| Formula | Symmetry | System | Theory | Remark | Magnetization M [Bohr magnetons per atom] | expt. |
|---|---|---|---|---|---|---|
| V₃Mn₂ReCo₃Pt₃ | P-1, no. 2 | (100) plane strained biaxially by -1.5% | DFT (r2SCAN) | doubtful | 0.60 | - |
| Mn₂Pd₄SiGe | Amm2, no. 38 | ↑↓↑↓ spin stacking of (010) planes | DFT (r2SCAN) | - | 0.00 | - |
| CsPrS₂ | R-3m, no. 166 | - | DFT (r2SCAN) | - | 0.50 | - |
| Ce₂Se₂BrCl | P-4m2, no. 115 | +1% [001] uniaxial strain | PBEsol+SOC | - | 0.30 | - |
| BaLaFeTaO₆ | I-4, no. 82 | - | MS2 | - | 0.40 | - |
| Cr₃Ge | Fm-3m, no. 225 | - | DFT (PBEsol) | - | 0.44 | - |
| Gd₃Pb₇ | Cmmm, no. 65 | - | HSEsol | - | 2.15 | - |
| Y3FeIn5 | P-62m | - | DFT-LDA | not the ground state | 0.14 | - |
| VNbFe₄ | F-43m, no. 216 | - | PBEsol+SOC | doubtful | 0.74 | - |
| TlPrCdSe3 | Cmcm | - | hybrid DFT (HSE06) | - | 0.33 | - |
| Zr₃Cr₂C₂N₃ | I4mm, no. 107 | - | r2SCAN+SOC | - | 0.57 | - |
| V₃FeCo₄ | I4/mmm, no. 139 | - | DFT (r2SCAN) | doubtful | 0.00 | - |
| Hf₂FeIr₃ | Cmmm, no. 65 | - | AM05 | - | 0.44 | - |
| Co₄Ga | I4/m, no. 87 | ferromagnetic | DFT (PBEsol) | - | 1.05 | - |
| UPt2Sn | P63/mmc | +0.8% biaxial strain in the (0001) plane | BEEF-vdW | - | 0.58 | - |
| MgCu2-type ZrFe₂ | - | -1.5% biaxial strain in (001), no Poisson relaxation | DFT (PBEsol) | - | 0.92 | unstrained ZrFe2 (cubic Laves, Fd-3m): saturation moment per atom 1.04 μB (polycrystal, 4.2 K, saturation magnetization) |
| rutile nickel fluoride | P4₂/mnm, no. 136 | - | AM05 | - | 0.00 | - |
| Ce₂IrGe | P2₁/m, no. 11 | - | DFT (r2SCAN) | - | 0.27 | - |
| MnAu9Cu2 | P4/mmm | at 5 GPa | DFT (r2SCAN) | - | 0.38 | - |
| NbRe₂Se₂Te₄ | P3m1, no. 156 | - | DFT-LDA | - | 0.00 | - |
| TiMo₂S₆ | P-31m, no. 162 | with the lattice vectors of TiSn₂S₆ | DFT-LDA | - | 0.00 | - |
| Co2NiAg3 | P3m1 | +2% biaxial strain in the (0001) plane, other dimensions held | DFT (r2SCAN) | - | 0.75 | - |
| Ba2Fe2OSe2F2 | I4/mmm | - | DFT (PBEsol) | - | 0.88 | - |
| NiMoO4 | Cmcm | spins parallel | Hartree-Fock | - | 0.33 | - |
| Nb₂Co₄Al₃ | P-3m1, no. 164 | - | DFT (r2SCAN) | - | 0.60 | - |
| cesium cobalt trichloride (CsCoCl₃) | P6₃/mmc, no. 194 | +2.25% biaxial strain in (0001), no Poisson relaxation | DFT (PBEsol) | - | 0.60 | - |
| SrPdFeSb2 | F222 | - | DFT (PBEsol) | - | 0.00 | - |
| Ca₂MnI₆ | R-3, no. 148 | - | PBEsol+U+SOC | - | 0.56 | - |
| PbNiC₂O₆ | R-3m, no. 166 | - | DFT (PBEsol) | - | 0.20 | - |
| RuCoNi₂ | Imm2, no. 44 | ε = +1.5% along [001], all other strain components zero | DFT (PBEsol) | - | 0.81 | - |
| MnSn2TaO8 | Cmm2 | - | DFT (PBEsol) | - | 0.33 | - |
| MgLa₂CrO₆ | R-3, no. 148 | (0001) plane strained biaxially by +0.8% | DFT (PBEsol) | - | 0.20 | - |